Calculated properties

crystal, system, theory, remark, result
V_O defect in the interface region of a-HfO₂ on a-InGaZnO₄, "within non-crystalline InGaZnO₄, 6.3 Å from interface no. 1", HISS, one site in one model; one charge is only metastable; the glass itself may hold the carrier; a nearby site is lower; a lower state of another sort isn't counted; a lower structure may be missing; the same calculation in HSE06 missed its lab check, "E(+2/+1) − EV, with EV of amorphous InGaZnO₄ 3.77 eV"
V_O + S near the interface of a-Al₂O₃ on a-InGaZnO₄, "within non-crystalline InGaZnO₄, 0.2 Å from interface no. 1", r²SCAN, one site in one model; one charge is only metastable; the glass itself may hold the carrier; the same calculation in HSE06 missed its lab check, "E(+2/+1) − EV, with EV of amorphous InGaZnO₄ 1.75 eV"
"missing O atom with N added, near the boundary of amorphous SiO₂ on amorphous InGaZnO₄ (model 2)", "within non-crystalline InGaZnO₄, 0.5 Å from interface no. 2", r²SCAN, one site in one model; a metastable level in HSE06; the glass itself may hold the carrier; the same calculation in HSE06 missed its lab check, "E(+1/0) − EV, with EV of amorphous InGaZnO₄ 0.75 eV; E(0/-1) − EV, with EV of amorphous InGaZnO₄ 0.57 eV"